{"formula": "the gas-phase oxidative addition Rh(acac)(CO) + SiH2Cl2 → Rh(SiH2Cl)(acac)Cl(CO)", "case": "acac: acetylacetonate", "xc": "ωB97X-D3(BJ)", "Hirshfeld charge on Rh in the product [e]": 0.34}